Calculated properties

With PBEsol ΔSCF on r2SCAN geometries, we obtain for a pair made of a nitrogen substitutional on oxygen and a tantalum substitutional on tin in rutile tin dioxide (charge 0, atom: Sn with 1 N at 2.06 Å and 5 O at 2.06 to 2.09 Å, 2.1 Å from the defect) (remark: such values missed their lab check, which had only other elements) a core-level Sn 3d binding-energy shift (relative to the perfect crystal) of -0.26 eV.

With PBEsol ΔSCF on r2SCAN geometries, we obtain for N on O's site next to Sn on Hf's site in monoclinic HfO2 (P21/c) (charge -1, on the O site with 4 Hf at 2.14 to 2.25 Å, atom: Sn with 6 O at 2.05 to 2.54 Å and 1 N at 2.06 Å, part of the defect) (remark: such values missed their lab check, which had only other elements) a core-level Sn 3d binding-energy shift (relative to Sn on Hf's site at charge 0) of -0.57 eV.

With PBEsol ΔSCF on r2SCAN geometries, we obtain for Sn on Ga's site next to a vacancy of Zn in InGaZnO4 (P2/m) (Ga and Zn ordered in rows, charge -1, atom: Sn with 5 O at 1.96 to 2.05 Å, part of the defect) (remark: such values missed their lab check, which had only other elements) a core-level Sn 3d binding-energy shift (relative to Sn on Ga's site at charge +1) of -0.87 eV.

With HSE06 ΔSCF on r2SCAN geometries, we obtain for a pair made of a substitutional tin impurity and hydrogen in an interstitial position in diamond cubic silicon (charge +1, atom: Sn with 1 H at 1.85 Å and 3 Si at 2.50 to 2.52 Å, part of the defect) (remark: such values missed their lab check, which had only other elements; one k-point can split like atoms by about 0.3 eV) a core-level Sn 3d binding-energy shift (relative to Sn on Si's site at charge 0) of 1.08 eV.